DFT results

GGA-PBE gives YZr2Co9 (space group R3m) a formation enthalpy of -0.21 eV atom⁻¹.